formula & symmetry & method & remark & result \\
\hline
ordered Hg$_{0.5}$Mg$_{0.5}$S$_{0.25}$Se$_{0.75}$ & P3m1, trigonal & PET-OMAD-S (machine-learned potential) & without LO-TO splitting & highest zone-center phonon 302 cm⁻¹ \\
ZrRhAl intermetallic & P-62m, hexagonal & PBEsol & - & volume 16.8 Å³ per atom \\
Y$_{4}$CdAuZn$_{2}$ intermetallic & Pmm2, orthorhombic & r2SCAN & - & density of states within about 0.2 eV of the Fermi level 0.720 states/eV per atom \\
PtNi$_{4}$Al$_{5}$ intermetallic & P4/m, tetragonal & PBEsol & - & lattice constant a 6.465 Å; lattice constant c 2.932 Å; density 7.654 g/cm³; mean distance to the nearest neighbour 2.489 Å \\